Calculated properties

When monoclinic ordered Sn$_{0.25}$Si$_{0.75}$O$_{2}$ (space group C2/m, #12) is calculated with SevenNet-0 (machine-learned potential), the formation energy from the elements is -2.31 eV/atom.